Computed values

tetragonal SrTiO3 (I4/mcm), Cr on Ti's site, charge +1, spin 1/2, about C1 symmetry, nucleus: Ti with 6 O at 1.83 to 2.09 Å, 3.94 Å from the atom with the most spin by PBEsol on HSE06 geometries (remark: not checked against measurements; some of the distortion may be the host's own; the sign means little, as η is near 1) => quadrupole coupling eQVzz/h of ⁴⁷Ti -3.59 MHz
4H-SiC (P63mc), Cl on C's site next to Ti on Si's site, 4H polytype, charge +2, spin 1/2, on the quasi-cubic site of C and the quasi-cubic site of Si, about Cs symmetry, nucleus: Ti with 4 C at 1.96 to 2.34 Å, 1 Cl at 2.42 Å and 1 Si at 2.62 Å, part of the defect and with the most spin by DD-PBE0 on HSE06 geometries (remark: not checked against measurements) => quadrupole coupling eQVzz/h of ⁴⁷Ti 53.1 MHz
anatase titanium dioxide (I4_1/amd), Co dopant on a Ti site (CoTi), charge -1, spin 2, about Cs symmetry, nucleus: Ti with 6 O at 1.92 to 1.99 Å, 3.7 Å from the atom with the most spin by hybrid DFT (HSE06) (remark: not checked against measurements) => quadrupole coupling eQVzz/h of ⁴⁷Ti -3.22 MHz, field-gradient asymmetry η 0.82
rocksalt magnesium oxide, Ti–vacancy complex (TiMg–VMg), charge +2, spin 1, about C2v symmetry, nucleus: Ti with 6 O at 1.88 to 2.10 Å, part of the defect, 4.58 Å from the atom with the most spin by PBEsol on HSE06 geometries (remark: not checked against measurements; HSE06, which gave the structure, may spread the hole too far) => quadrupole coupling eQVzz/h of ⁴⁷Ti -14.8 MHz
zircon-type hafnium silicate, Ti dopant on a Hf site (TiHf), charge -1, spin 1/2, about D2d symmetry, nucleus: Ti with 8 O at 2.12 to 2.27 Å, part of the defect and with the most spin by PBEsol on HSE06 geometries (remark: not checked against measurements) => quadrupole coupling eQVzz/h of ⁴⁷Ti 75.0 MHz
β-Ga2O3 (C2/m), Ti on Ga's site next to Zn on Ga's site, charge +1, spin 1/2, on the Ga site with 4 O at a mean 1.84 Å and the Ga site with 6 O at a mean 2.00 Å, about C1 symmetry, nucleus: Ti with 6 O at 1.81 to 2.14 Å, part of the defect, 4.65 Å from the atom with the most spin by r2SCAN on HSE06 geometries (remark: not checked against measurements) => quadrupole coupling eQVzz/h of ⁴⁷Ti 28.6 MHz
m-hafnium oxide, Si–Ti complex (SiHf–TiHf), charge -1, spin 1/2, about C1 symmetry, nucleus: Ti with 7 O at 2.01 to 2.33 Å and 1 Si at 2.83 Å, part of the defect and with the most spin by r2SCAN on HSE06 geometries (remark: not checked against measurements) => quadrupole coupling eQVzz/h of ⁴⁷Ti -42.1 MHz
monoclinic zirconia, Ti–F complex (Ti_{Zr}–F_{i}), charge -2, spin 1/2, about C1 symmetry, nucleus: Ti with 7 O at 1.97 to 2.44 Å, part of the defect and with the most spin by hybrid DFT (HSE06) (remark: not checked against measurements) => quadrupole coupling eQVzz/h of ⁴⁷Ti 38.7 MHz, field-gradient asymmetry η 0.08